Simulation summary

Crystal, Case, Functional, Remark, Result
H interstitial in 3:1:2 (In:W:Zn) amorphous In-W-Zn oxide, "155-atom supercell, sample 6", HSE06 + transition-state theory with r2SCAN prefactors, "a learned potential made the glass; the activation energy is too high, to judge by measurements on In-Ga-Zn oxides", "log10 of the defect's diffusivity in cm²/s (charge +1, at 100 °C) -17.0; log10 of the defect's diffusivity in cm²/s (charge +1, at 200 °C) -13.7; log10 of the defect's diffusivity in cm²/s (charge +1, at 300 °C) -11.5; log10 of the defect's diffusivity in cm²/s (charge +1, at 400 °C) -10.1"
H in an interstitial position in amorphous In-Ga-Sn-Zn oxide (In:Ga:Sn:Zn = 2:1:1:2), "145-atom supercell, sample 6", HSE06 (relaxed in HSE06) + transition-state theory with r2SCAN prefactors, "a learned potential made the glass; the activation energy is too high, to judge by measurements on In-Ga-Zn oxides", "log10 of the defect's diffusivity in cm²/s (charge +1, at 100 °C) -22.3; log10 of the defect's diffusivity in cm²/s (charge +1, at 200 °C) -17.5; log10 of the defect's diffusivity in cm²/s (charge +1, at 300 °C) -14.5; log10 of the defect's diffusivity in cm²/s (charge +1, at 400 °C) -12.3"
"O-site vacancy in amorphous quaternary In–Ga–Zn–O, In:Ga:Zn = 4:1:1", "174-atom supercell, sample 5", DD-PBE0 + transition-state theory with r2SCAN prefactors, a learned potential made the glass; not checked against measurements; a lower path may be missing, "log10 of the defect's diffusivity in cm²/s (charge +2, at 100 °C) -22.0"
"O-site vacancy in amorphous quaternary In–Ga–Zn–O, In:Ga:Zn = 1:3:2", "168-atom supercell, sample 2", HISS + transition-state theory with r2SCAN prefactors, a learned potential made the glass; not checked against measurements, "log10 of the defect's diffusivity in cm²/s (at 100 °C, Fermi level at the conduction band minimum, with trapping at charge 0) -36.9"
"H at an interstitial site in low-density amorphous InGaZnO₄, ρ = 5.53 g cm⁻³", sample mean, DD-PBE0 + transition-state theory with r2SCAN prefactors, "a learned potential made the glass; the activation energy is too high, to judge by measurements", "log10 of the defect's diffusivity in cm²/s (charge +1, at 100 °C) -18.9"
H interstitial in 1:2:1 (In:Ga:Zn) amorphous In-Ga-Zn oxide, "171-atom supercell, sample 8", HSE06 (relaxed in HSE06) + transition-state theory with r2SCAN prefactors, "a learned potential made the glass; the activation energy is too high, to judge by measurements", "log10 of the defect's diffusivity in cm²/s (charge +1, at 100 °C) -20.7; log10 of the defect's diffusivity in cm²/s (charge +1, at 200 °C) -16.5; log10 of the defect's diffusivity in cm²/s (charge +1, at 300 °C) -13.9; log10 of the defect's diffusivity in cm²/s (charge +1, at 400 °C) -12.0"
interstitial H in amorphous In-Ga-Zn oxide (In:Ga:Zn = 2:1:3), 162-atom sample no. 7, r2SCAN + transition-state theory, "a learned potential made the glass; the activation energy is too high, to judge by measurements", "log10 of the defect's diffusivity in cm²/s (at 100 °C, Fermi level at the conduction band minimum, with trapping at charge -1) -17.0; log10 of the defect's diffusivity in cm²/s (at 200 °C, Fermi level at the conduction band minimum, with trapping at charge -1) -13.8; log10 of the defect's diffusivity in cm²/s (at 300 °C, Fermi level at the conduction band minimum, with trapping at charge -1) -11.7"
an O vacancy in amorphous In-Ga-Zn oxide (In:Ga:Zn = 1:3:6), 154-atom sample no. 3, HISS + transition-state theory with r2SCAN prefactors, a learned potential made the glass; not checked against measurements, "log10 of the defect's diffusivity in cm²/s (charge +2, at 100 °C) -24.3; log10 of the defect's diffusivity in cm²/s (charge +2, at 200 °C) -19.2; log10 of the defect's diffusivity in cm²/s (charge +2, at 300 °C) -16.0"